Hf$_{2}$SZr (space group Cmcm, orthorhombic)
functional: r²SCAN
hyperbolic spectral bandwidth Δ(ħω): 0.00 eV
⟨ε$_{2}$^inter⟩ (800–2500 nm): 40

K$_{2}$NaSbSe$_{4}$ (space group I$\bar{4}$2m, tetragonal)
functional: r2SCAN+rVV10
per-atom electron population of the occupied K(3p) states: 6.0
VBM-referenced center of mass of the occupied K 3p partial DOS: -13.12 eV
per-atom electron population of the occupied Sb(5s) states: 1.4
VBM-referenced center of mass of the occupied Sb 5s partial DOS: -9.91 eV
per-atom electron population of the occupied Sb(5p) states: 2.6
per-atom electron population of the occupied Se(4p) states: 4.8

Ca$_{3}$NpO$_{6}$ (space group R$\bar{3}$, rhombohedral)
functional: r2SCAN shifted to the HSE06 gap
long-wavelength refractive index: 1.87
electronic contribution to the dielectric constant: 3.51
refractive index n (λ = 589 nm): 1.91
Δn (long-wavelength limit): 0.019
double refraction for 589 nm light: 0.020
constringence: 37

YCd4O(BO3)3 (space group Cm)
functional: r²SCAN
average Bader volume per Y atom: 12.7 Å^3
average Bader volume per Cd atom: 14.3 Å^3
average Bader volume per B atom: 1.6 Å^3
average Bader volume per O atom: 14.0 Å^3

Cl$_{13}$PRe$_{2}$ (space group P2$_{1}$/m, monoclinic)
functional: r2SCAN+rVV10
net spin moment: 0.00 Bohr magnetons per atom

CFeNi$_{2}$Sc (space group P4/mmm, tetragonal)
functional: r²SCAN
largest local spin moment inside an integration sphere: 1.87 μ_B

SrCaY2Te4 (space group P2/m)
functional: HSE
theoretical VBM–CBM gap: 0.00 eV

CrO$_{6}$PdSb (space group P4$_{2}$nm, tetragonal)
functional: HSE
maximum absolute local magnetic moment on Cr (atomic-sphere integration): 2.42 μ_B